With r2SCAN meta-GGA, we obtain for cubic TaFe₄Ir in F4̄3m, #216 a slope of ln(magnetic moment) vs. ln(volume) of 1.18 and an incompressibility K of 201 GPa.